DFT results

Formula & Space group & Theory & Room-temperature resistivity [μΩ-cm] \\
\hline
tetragonal ZrNi2Cu & No. 119 & DFT-r2SCAN & 8.9 \\